{"compound": "CsRb2MnO4", "space_group": "I-4", "system": "on the lattice of CsRb2ReO4", "method": "r2SCAN+rVV10", "net magnetization [μB/atom]": 0.25}
{"compound": "RbCl2F", "space_group": "P4/mmm", "method": "PET-MAD-S 1.6 (machine-learned potential)", "formation energy per atom [eV per atom]": -1.55}